Computed values

When InGa2N3 (space group Pna21) is calculated with r²SCAN+rVV10, the largest eigenvalue of κ_lat (r2SCAN, phonon BTE, T = 300 K) is 68.28 W/m-K and the gain in phonon thermal conductivity at 300 K on removing isotope scattering (r2SCAN with a dispersion correction) is 7.7 %.

When SbTeI (antimony telluride iodide) (space group C2/m) (temperature: 300) is calculated with r²SCAN+rVV10, the largest eigenvalue of κ_lat (r2SCAN, phonon BTE, T = 300 K) is 2.17 W/m-K, the r2SCAN-BTE orientationally averaged lattice thermal conductivity at 300 K in the isotopically pure limit is 1.15 W/m-K, the four-phonon scattering rate of heat-carrying phonons normalized to their total rate at 300 K (Boltzmann equation, r2SCAN functional) is 13.7 %, the phonon mean free path at which the normalized cumulative κL reaches 0.5 (BTE with r2SCAN, T = 300 K) is 11.0 nm, the r2SCAN phonon thermal conductivity in the a direction at 300 K from Boltzmann transport theory is 0.47 W/m-K and the κph(300 K) parallel to b from the Peierls–Boltzmann equation at the r²SCAN level is 2.17 W/m-K.

We ran r2SCAN on ZnAl2GeSb4 (space group I-42m) (temperature: 300) and found that its largest eigenvalue of κ_lat (r2SCAN, phonon BTE, T = 300 K) is 26.52 W/m-K, its r2SCAN-BTE orientationally averaged lattice thermal conductivity at 300 K in the isotopically pure limit is 27.05 W/m-K, its four-phonon scattering rate of heat-carrying phonons normalized to their total rate at 300 K (Boltzmann equation, r2SCAN functional) is 13.5 %, its phonon mean free path at which the normalized cumulative κL reaches 0.5 (BTE with r2SCAN, T = 300 K) is 814.3 nm, its r2SCAN phonon thermal conductivity in the a direction at 300 K from Boltzmann transport theory is 26.52 W/m-K and its κph(300 K) parallel to b from the Peierls–Boltzmann equation at the r²SCAN level is 26.52 W/m-K.

We ran r2SCAN on YScTe2Se2 (space group P-1) (temperature: 300) and found that its largest eigenvalue of κ_lat (r2SCAN, phonon BTE, T = 300 K) is 1.56 W/m-K, its r2SCAN-BTE orientationally averaged lattice thermal conductivity at 300 K in the isotopically pure limit is 1.31 W/m-K, its four-phonon scattering rate of heat-carrying phonons normalized to their total rate at 300 K (Boltzmann equation, r2SCAN functional) is 7.1 %, its phonon mean free path at which the normalized cumulative κL reaches 0.5 (BTE with r2SCAN, T = 300 K) is 16.4 nm, its r2SCAN phonon thermal conductivity in the a direction at 300 K from Boltzmann transport theory is 1.52 W/m-K and its κph(300 K) parallel to b from the Peierls–Boltzmann equation at the r²SCAN level is 1.34 W/m-K.

When chalcopyrite zinc germanium diphosphide (space group I-42d) (temperature: 300) is calculated with r2SCAN, the largest eigenvalue of κ_lat (r2SCAN, phonon BTE, T = 300 K) is 41.47 W/m-K, the r2SCAN-BTE orientationally averaged lattice thermal conductivity at 300 K in the isotopically pure limit is 45.01 W/m-K, the four-phonon scattering rate of heat-carrying phonons normalized to their total rate at 300 K (Boltzmann equation, r2SCAN functional) is 8.7 %, the phonon mean free path at which the normalized cumulative κL reaches 0.5 (BTE with r2SCAN, T = 300 K) is 503.2 nm, the r2SCAN phonon thermal conductivity in the a direction at 300 K from Boltzmann transport theory is 41.38 W/m-K and the κph(300 K) parallel to b from the Peierls–Boltzmann equation at the r²SCAN level is 41.38 W/m-K. As measured, it has a thermal conductivity of 35 W/(m K) (single crystal, in the basal plane).

We ran r²SCAN+rVV10 on BaSe2 (barium diselenide) (space group C2/c) (temperature: 300) and found that its largest eigenvalue of κ_lat (r2SCAN, phonon BTE, T = 300 K) is 1.13 W/m-K, its r2SCAN-BTE orientationally averaged lattice thermal conductivity at 300 K in the isotopically pure limit is 0.99 W/m-K, its four-phonon scattering rate of heat-carrying phonons normalized to their total rate at 300 K (Boltzmann equation, r2SCAN functional) is 13.7 %, its phonon mean free path at which the normalized cumulative κL reaches 0.5 (BTE with r2SCAN, T = 300 K) is 16.6 nm, its r2SCAN phonon thermal conductivity in the a direction at 300 K from Boltzmann transport theory is 0.86 W/m-K and its κph(300 K) parallel to b from the Peierls–Boltzmann equation at the r²SCAN level is 0.97 W/m-K.

When Ni2W(CN)8 (space group I4/mcm) is calculated with r2SCAN, the largest eigenvalue of κ_lat (r2SCAN, phonon BTE, T = 300 K) is 3.11 W/m-K.

We ran r²SCAN+rVV10 on Sn3TeSe2 (space group Pnma) (temperature: 300) and found that its largest eigenvalue of κ_lat (r2SCAN, phonon BTE, T = 300 K) is 1.95 W/m-K, its r2SCAN-BTE orientationally averaged lattice thermal conductivity at 300 K in the isotopically pure limit is 1.13 W/m-K, its four-phonon scattering rate of heat-carrying phonons normalized to their total rate at 300 K (Boltzmann equation, r2SCAN functional) is 14.4 %, its phonon mean free path at which the normalized cumulative κL reaches 0.5 (BTE with r2SCAN, T = 300 K) is 15.8 nm, its r2SCAN phonon thermal conductivity in the a direction at 300 K from Boltzmann transport theory is 0.54 W/m-K and its κph(300 K) parallel to b from the Peierls–Boltzmann equation at the r²SCAN level is 1.95 W/m-K.